At the DFT (r2SCAN) level, Ru$_{5}$NbC$_{4}$ (P4/mmm, no. 123) shows a volume of 11 Å³/atom.
According to WC, HgCdMg$_{2}$Te$_{4}$ (I$\bar{4}$, no. 82) (+1.5% biaxial strain in the (001) plane) has a mean electron mass of 0.10 m_e.